Calculations on the hydrogen–zirconium complex (H_i–Zr_Hf) in baddeleyite-type hafnium(IV) oxide (charge 0, spin 1/2, about C1 symmetry, nucleus: Hf with 7 O at 2.06 to 2.25 Å, 3.23 Å from the atom with the most spin) with PBEsol on HSE06 geometries (remark: this charge is never the stable one) yield a Voronoi atomic spin population ρ of 0.096 electrons.